At the a collision-limit estimate on CCSD(T)//PBE0-D3(BJ) level, the gas-phase reaction In(NHtBu)3 → In(NHtBu)2 + NHtBu (remark: not checked against measurements) shows a log10 of the upper-bound first-order rate constant (s⁻¹) in the high-pressure limit at 200 °C of -10.4, a log10 of the upper-bound first-order rate constant (s⁻¹) in the high-pressure limit at 300 °C of -5.0 and a log10 of the upper-bound first-order rate constant (s⁻¹) in the high-pressure limit at 400 °C of -1.2.
At the a collision-limit estimate on ωB97M(2)//PBE0-D3(BJ) level, the gas-phase reaction Al(allyl)Cl2 → AlCl2 + allyl (remark: not checked against measurements) shows a log10 of the upper-bound first-order rate constant (s⁻¹) in the high-pressure limit at 200 °C of -12.6, a log10 of the upper-bound first-order rate constant (s⁻¹) in the high-pressure limit at 300 °C of -7.1 and a log10 of the upper-bound first-order rate constant (s⁻¹) in the high-pressure limit at 400 °C of -3.3.
At the r2SCAN+rVV10 level, the reaction C2H3O2* + H2O → AcOH + OH* at a full inhibitor layer of acetic acid (bound by AcOH + OH* → C2H3O2* + H2O; 0.7 per nm²) on methylated a-SiO2 (SiOCH model) with 2.8 Si-CH3 and 1.4 OH per nm² (simulation cell cross-section 1.45 nm²) (remark: one patch of a glass that a learned potential made; the slab may have a lower form) shows a Bader partial charge on the reacting Si atom in the transition-state structure of 3.36 e and a Bader partial charge on the reacting H atom in the transition-state structure of 0.66 e.
At the r2SCAN+rVV10 level, tetragonal (P42/nmc) Hf0.5Zr0.5O2 with Mg on 6.25% of the cation sites and compensating vacancies on 3.12% of the O sites (clamped to the polar phase's (111) plane at +2% biaxial strain, in its own lowest orientation, one quasi-random Hf15Zr15Mg2O62 cell) (remark: this method missed its lab check; the tetragonal cell is distorted, and is tetragonal only on average) shows a mean static k value at fixed strain of 27.7, a static κ normal to the film at fixed strain, fourfold axis about 55° off the film normal of 23.5, a smallest eigenvalue of the static ε_r tensor at zero strain change of 20.3, an ε_2^S (static, ε_1^S ≤ ε_2^S ≤ ε_3^S, principal values) of 29.4 and a highest principal static k value at fixed strain of 33.5.
According to r²SCAN, a Ga atom (neighbours O at 1.86, 1.92, 1.95, 1.96 and 2.07 Å; nearest metal Ga at 2.87 Å; 4.39 Å from the defect) at interstitial H (charge 0; as a hydroxyl; nearest metals Ga at 2.1 Å, Ga at 2.4 Å, Ga at 2.6 Å, Ga at 2.9 Å and Ga at 3.4 Å) in Ga2O3 in the amorphous phase (remark: a learned potential made the glass; this form is never the stable one in HSE06) has a s-orbital spin population in the atom's PAW sphere of 0.002 electrons, a p-orbital spin population in the atom's PAW sphere of 0.001 electrons and a d-orbital spin population in the atom's PAW sphere of 0.001 electrons.
At the rev-vdW-DF2 level, the dissociation of adsorbed MoBr3 into adsorbed MoBr2 and Br on Mo(111) (remark: the saddle is mainly another motion than the bond's breaking) shows a Mo-Br separation at the saddle point for the dissociating bond of 2.95 angstrom, a transition-state imaginary-mode wavenumber with immobile slab atoms, sign dropped of 34 1/cm, a net charge on the adsorbate at the saddle point (Bader partitioning) of -1.30 e and a change in forward activation energy on including zero-point energy of 0.00 eV.
At the scalar-relativistic LDA level, an isolated neutral Be–Mn atom pair (lowest state found, referenced to the free atoms) (remark: not checked against measurements) shows a pair interaction energy at an interatomic distance of 0.35 Å of 612.8 eV, a pair interaction energy at an interatomic distance of 0.4 Å of 434.2 eV, a pair interaction energy at an interatomic distance of 0.45 Å of 318.2 eV, a pair interaction energy at an interatomic distance of 0.5 Å of 238.6 eV, a pair interaction energy at an interatomic distance of 0.6 Å of 137.3 eV and a pair interaction energy at an interatomic distance of 0.7 Å of 78.45 eV.
According to r2SCAN+rVV10 on rescaled rev-vdW-DF2 geometries, As_Ru in RuAl(100) (Al-terminated, site depth 1.3 Å) (remark: the same calculation in rev-vdW-DF2 missed its lab check on pure metals; metastable, as the impurity lies over 1 eV lower away from the site) has a substitutional incorporation energy (As source: gaseous AsH3 minus 3/2 H2, Ru sink: crystalline Ru) of 1.53 eV and an energy change on moving the impurity to this site from an equivalent site 4.3 Å below the surface of 1.00 eV.
According to r²SCAN, an O atom (bonded to 3 In and 1 Zn; 2.71 Å from the defect) at an O vacancy holding one H (charge +1; as H on metal; the missing O was bonded to 2 In and 2 Zn; nearest metals Zn at 1.8 Å, In at 2.1 Å, In at 2.5 Å, Zn at 2.6 Å and In at 3.1 Å) in amorphous In-Ga-Zn oxide (In:Ga:Zn = 3:1:2) (remark: not checked against measurements; a learned potential made the glass; without the cell's charged background, about 0.2 eV higher per unit of positive charge; with the core hole its sign may differ) has an initial-state O 1s core-level shift (CLS) from the mean O binding energy in the defect-free film of 0.28 eV and an initial-state contribution to the O 1s binding energy shift, referenced to the same atom with no defect present of 0.17 eV.
According to r²SCAN, substitutional Cl at the O site in low-density amorphous InGaZnO4 (ρ = 4.75 g/cm³) (E_F = E_C, μ = ½E(Cl2) and ½E(O2), site with original d(O–Ga) = 1.83 Å, d(O–Zn) = 2.00 Å, d(O–In) = 2.06 Å) (remark: a learned potential made the glass; not checked against measurements; one site in one model; the ion has left its site, so it's more like an interstitial near a neutral vacancy) has a defect formation energy, q = -1 of 2.39 eV.
At the TASK on r2SCAN geometries level, a 3C-SiC crystal (F-43m) with 1.8×10²¹ gallium atoms per cubic centimeter incorporated on 3.7% of its silicon sites (periodic dopants in charge state q = 0, undoped lattice parameters from r2SCAN, w/o SOC) (remark: the same calculation in HSE06 missed its lab check) shows an optical effective mass m*_opt (undoped host, rigid bands, same hole concentration) of 0.679 m0 and an unscreened Drude plasma frequency of the pure host with equivalent rigid-band hole doping of 1.91 eV.
According to HSE06, TiS (P-6m2) (r2SCAN structure) has a mean Fermi velocity v_F of 3.86 ×10⁵ m/s.
According to r²SCAN, Cu migration by the interstitial mechanism in monoclinic HfO2 (P21/c) (path: the lowest for long-range travel, charge +2) (remark: a rival form or path lies close; the supercell may bias an open shell's anisotropy; not checked against measurements) has a diffusion barrier at -1.5% volume change under isotropic (hydrostatic) strain of 3.265 eV, a diffusion barrier at +1.5% volume change under isotropic (hydrostatic) strain of 3.032 eV, a hopping barrier for (001) biaxial strain of -2% of 3.188 eV, a hopping barrier at ε = -1% under uniaxial stress σ ∥ [100] of 3.108 eV and a hopping barrier at ε = +1% under uniaxial stress σ ∥ [100] of 3.189 eV.
At the CCSD(T)//ωB97X-D3(BJ) level, gas-phase negative ion formation via e⁻ + PbI3 → PbI2 + I⁻ (remark: not checked against measurements) shows a thermochemical threshold E_th(0 K) of -2.44 eV.
According to harmonic transition-state theory on RPBE//rev-vdW-DF2, the step in which adsorbed TiBr4 and adsorbed SiI3 react to give adsorbed TiBr3 and adsorbed SiBrI3 on Si-terminated C54-TiSi2(111) (remark: further bonds break past the saddle) has a base-10 logarithm of the per-site forward rate constant in s⁻¹ at 200 °C and unit coverages of 3.3, a base-10 logarithm of the per-site forward rate constant in s⁻¹ at 300 °C and unit coverages of 4.9, a base-10 logarithm of the per-site forward rate constant in s⁻¹ at 400 °C and unit coverages of 6.1 and a log10 of the backward rate constant in site⁻¹ s⁻¹ at 300 °C and unit coverages of 9.9.
At the transition-state theory on optB88-vdW//r2SCAN+rVV10 (no better than guessing on published processes) level, the initial uptake of (1-ethyl-1,4-cyclohexadiene)(ethylbenzene)ruthenium with no inhibitor on pristine Ru(0001) compared to β-Si3N4(0001) bearing OH (6.0 nm⁻²) and NH (6.0 nm⁻²) (p_precursor = 10 Pa) (remark: r2SCAN+rVV10 missed its lab check on sticking probabilities; first steps on ideal surfaces, not a film's selectivity; the limits are for a further step that takes 1 s or no time; the slab has a lower form; this approach missed its lab check on selectivity; uptake on Ru(0001) may be too high; uptake on hydroxylated Si3N4 may be too low) shows a lower limit of the base-10 logarithm of the rate of uptake on Ru(0001) relative to that on hydroxylated Si3N4 at 150 °C of 6.8, a lower limit of the base-10 logarithm of the rate of uptake on Ru(0001) relative to that on hydroxylated Si3N4 at 250 °C of 6.7, a lower limit of the base-10 logarithm of the rate of uptake on Ru(0001) relative to that on hydroxylated Si3N4 at 350 °C of 6.6, an upper bound on log10 of the Ru(0001):hydroxylated Si3N4 uptake-rate ratio at 150 °C of 15.0, an upper bound on log10 of the Ru(0001):hydroxylated Si3N4 uptake-rate ratio at 250 °C of 15.9 and an upper bound on log10 of the Ru(0001):hydroxylated Si3N4 uptake-rate ratio at 350 °C of 16.6.